When KSnH (space group Ama2) is calculated with DFT-PBEsol, the volume is 26.7 Å^3/atom.